Simulation summary

[r2SCAN+rVV10//rev-vdW-DF2] conversion of surface-bound CH3CH2OH to surface-bound CH2CH2OH and one H adatom on Ir(111) with acac preadsorbed at an areal density of 3.1 nm⁻², 1.61 nm² cell, acac: acetylacetonate (remark: the same calculation in rev-vdW-DF2 missed its lab check on clean surfaces' barriers; the layer has a lower arrangement that the search missed; the layer rearranges into a higher form than its reference, and a lower one may exist; the search may have missed a lower arrangement of the layer; the clean surface's cell may differ in width): energy of the transition state less that on the clean surface, both relative to the gas = 0.83 eV
[optB88-vdW//rev-vdW-DF2] reaction NH3* + Br* → NH2* + HBr* on Mo(321) precovered with 6.3 Br per nm², cell cross-section 1.11 nm^2 (remark: the same calculation in rev-vdW-DF2 missed its lab check on clean surfaces' barriers; it binds differently on the clean surface; the clean surface's value is doubtful): energy of the transition state less that on the clean surface, both relative to the gas = 1.19 eV
[optB88-vdW//rev-vdW-DF2] SiHI2* → SiI2* + H* on N-precovered, Si-terminated Mo3Si(110) (14.8 N/nm²), cell cross-section 1.35 nm^2 (remark: the same calculation in rev-vdW-DF2 missed its lab check on clean surfaces' barriers; the layer has a lower arrangement that the search missed; the surface itself rearranges; counts from the reactant's rearranged layer; the top may be too high, as its layer is in a higher form than the reactant's; may include a further rebuilding of the surface; the top lies below the separated reactants or products): energy of the transition state less that on the clean surface, both relative to the gas = 0.48 eV
[r2SCAN+rVV10//rev-vdW-DF2] the reaction Rh(C2H4)2(acac)* → Rh(C2H4)2* + acac* on Rh(111) precovered with 5.1 C2H5 per nm², 1.57 nm² cell, acac: acetylacetonate (remark: the same calculation in rev-vdW-DF2 missed its lab check on clean surfaces' barriers; DFT didn't follow the whole path; the slab's lower magnetic state isn't used; it binds differently on the clean surface): energy of the transition state less that on the clean surface, both relative to the gas = 4.32 eV
[RPBE//rev-vdW-DF2] H elimination from the cod ligand, Cu(hfac)(cod)* → Cu(cyclo[CH2CH2CHCHCH2CHCHCH])(hfac)* + H*, on Al-terminated θ-CuAl2(001) at a CH3CH(CH2)CH3 precoverage of 1.6 nm⁻², 1.83 nm² cell, cod: 1,5-cyclooctadiene, hfac: hexafluoroacetylacetonate (remark: the layer has a lower arrangement that the search missed; the clean surface's value is doubtful; it binds differently on the clean surface): energy of the transition state less that on the clean surface, both relative to the gas = 0.73 eV
[r2SCAN+rVV10//rev-vdW-DF2] the reaction SiH2Cl2* → SiHCl2* + H* on Co/Si-terminated CoSi(100) precovered with 3.2 Me-amd per nm², 1.56 nm² cell, Me-amd: N,N'-dimethylacetamidinate (remark: the same calculation in rev-vdW-DF2 missed its lab check on clean surfaces' barriers; the layer has a lower arrangement that the search missed; only an estimate, as no saddle converged; the slab's lower magnetic state isn't used; it binds differently on the clean surface; the clean surface's cell may differ in width; the top lies below the separated reactants or products): energy of the transition state less that on the clean surface, both relative to the gas = 0.78 eV
[optB88-vdW//rev-vdW-DF2] 2,3-dimethylbutadiene (dmbd) ligand-loss step Ru(dmbd)(CO)3* → Ru(CO)3* + dmbd* on Ru(10-15) precovered with 5.9 NH per nm², 1.69 nm² cell, dmbd: 2,3-dimethylbutadiene (remark: the same calculation in rev-vdW-DF2 missed its lab check on clean surfaces' barriers; the layer rearranges into a higher form than its reference, and a lower one may exist; the search may have missed a lower arrangement of the layer; the clean surface was searched harder than the layer): energy of the transition state less that on the clean surface, both relative to the gas = 1.77 eV
[RPBE//rev-vdW-DF2] the reaction Pt(CH3)3(Cp)* → Pt(CH3)2(Cp)* + CH3* on Si-terminated PtSi(011) (axes b < a < c) precovered with 3.8 N(CH3)2 per nm², 1.58 nm² cell (remark: it binds differently on the clean surface): energy of the transition state less that on the clean surface, both relative to the gas = 1.25 eV